Calculated properties

formula & symmetry & theory & formation energy from the elements [eV atom⁻¹] & expt. \\
\hline
(Br2)(NH3)2 & R-3m & r2SCAN+D4 & -0.31 & (Br2)(NH3)2 (solid): formation enthalpy = -64.8 kcal/mol (298 K) \\
Sr3(SO4)2(TeO3) & P1 & DFT (r2SCAN) & -2.27 & - \\
As₂F₈ & P1 & r2SCAN+D4 & -2.25 & - \\
RbAlF4 & Cmcm & r2SCAN+rVV10 & -3.60 & - \\
Sc₂UHfN₄ (scandium uranium hafnium nitride) & I4/mmm & DFT (r2SCAN) & -1.93 & - \\
Cs₇V₂I₇Br₄ & C2/m & r2SCAN+U & -1.57 & - \\
ordered MoSb₀.₂₅As₀.₇₅ & Pm & DFT (r2SCAN) & -0.13 & - \\
intermetallic Hf₂CuZn & Fm3̄m & DFT (r2SCAN) & -0.14 & - \\